{"formula": "Fe2ScF9", "sg": "#164", "case": "(01-11) slab, outermost layer a half layer of F, subsurface Fe2ScF6, from the bulk band edges", "xc": "hybrid DFT (HSE06)", "VBM depth below vacuum [eV]": 11.69}
{"formula": "double perovskite Sr2NiReO6", "case": "(101) slab, outermost layer O, subsurface SrO", "xc": "DFT (r2SCAN)", "work function Φ [eV]": 2.91}
{"formula": "Ga1.5Sb0.5O3", "sg": "C2/m", "case": "random alloy", "xc": "hybrid DFT (HSE06)", "remark": "The cell didn't keep the structure that is given, since its atoms moved up to 1.4 Å from their sites, so its values are those of a distorted form", "calculated electronic band gap [eV]": 2.86}
{"formula": "Ti2C", "sg": "#227", "case": "Al in dilute solid solution", "xc": "DFT (r2SCAN)", "remark": "it replaces Ti", "solution energy referenced to the solute chemical potential at saturation [eV]": 2.43, "change in volume on solute incorporation [Å³ per solute atom]": -2.2}